diamond cubic Si (#227), Si interstitial (Si$_{i}$), charge +1, spin 1/2, about C3v symmetry, nucleus: Si with 4 Si at 2.35 to 2.38 Å, 3.06 Å from the atom with the most spin, mean of 3 alike / r2SCAN on HSE06 geometries (remark: this charge is never the stable one) / net spin on the atom (in its Voronoi cell): 0.019 electrons